## CoRuWTe6 (P21)
r²SCAN+rVV10 results
formation energy: -0.2 eV per atom

## Ru2Fe4Ba3Ge6 (I4/mmm, tetragonal)
DFT (r2SCAN) results
largest atomic moment: 2.72 μB
magnetisation: 0.00 T
size of the spin polarisation at Fermi level: 0.00 %
lead of parallel spins over the best other order: -100.7 meV per magnetic atom

## niobium dioxide (P21/c, monoclinic), (0 0 1) surface plane
DFT (r2SCAN) results
surface energy: 1.2 J/m²

## MnMoC (P21/c, monoclinic), (1 1 1) surface plane
DFT (PBEsol) results
surface energy: 2.8 J/m²

## MnCaAs (P4/nmm, tetragonal)
DFT (r2SCAN) results
formation energy: -0.8 eV per atom

## GaSb2 (R-3m, rhombohedral)
r²SCAN+rVV10 results
bulk modulus: 37 GPa

## IrHfBa2O6 (P-3m1, trigonal)
DFT (r2SCAN) results
volume: 14 Å³ per atom

## CoSiB2O6 (R-3, rhombohedral)
r²SCAN+U results
formation energy: -2.5 eV per atom

## CoNbY (P4/mmm, tetragonal)
DFT (r2SCAN) results
largest atomic moment: 1.56 μB
magnetisation: 0.00 T
size of the spin polarisation at Fermi level: 0.00 %
lead of parallel spins over the best other order: -6 meV per magnetic atom

## Sr3Ba2Si7 (P-62m, hexagonal)
DFT (r2SCAN) results
volume: 27 Å³ per atom

## Co3Ti (I4/mmm, tetragonal)
DFT (r2SCAN) results
net magnetic moment: 0.9 μB per atom

## Nb15CrO13 (P4/mmm, tetragonal)
DFT (r2SCAN) results
density: 7.43 g/cm³
energy above competing phases: 24 meV/atom
cohesive energy: 6.69 eV/atom
states at Fermi level: 0.39 per eV per atom